- SnIrO₄ [Cmmm, No. 65]: r2SCAN number of electrons in occupied 5s states per Sn atom 0.6, Sn 5s-band center vs. E_F (occupied states) -8.33 eV, number of electrons in occupied 5p states per Sn atom 0.8, Sn 5p-band center vs. E_F (occupied states) -5.94 eV, number of electrons in occupied 5d states per Ir atom 6.7, Ir 5d-band center vs. E_F (occupied states) -3.37 eV
- Pr₂Cu₂Cd [C2/m, No. 12]: r2SCAN 46 component of the elastic stiffness tensor in Voigt notation 0.1 GPa
- La₃Pt₇Cu₂ [R3̄m, No. 166]: r2SCAN width of the hyperbolic frequency range 0.00 eV, average interband ε₂ between 800 and 2500 nm 44
- CsKRe₂O₈ [R3̄m, No. 166]: r2SCAN shifted to the HSE06 gap refractive index at 589 nm (E ⊥ c) 1.82, RI at 589 nm (along c) 1.81
- Ag₃RuO₄ [P4₁22, No. 91]: HSE06 calculated minimum direct band gap 1.58 eV
- RbTlGe₂F₆ [C2/c, No. 15]: r2SCAN number of electrons in occupied 4s states per Ge atom 1.5, band center ε_4s − E_VBM of occupied Ge states -3.97 eV, number of electrons in occupied 4p states per Ge atom 1.1, band center ε_4p − E_VBM of occupied Ge states -3.11 eV, number of electrons in occupied 2p states per F atom 5.6, band center ε_2p − E_VBM of occupied F states -3.87 eV
- Ta₂Nb₃Au [P4/mmm, No. 123]: r2SCAN R(450 nm) 53 %, R(550 nm) 54 %, R(633 nm) 59 %, R(650 nm) 60 %
- CaHg(SO₄)₂ [P3̄m1, No. 164]: r2SCAN V/N 14.1 Å3/atom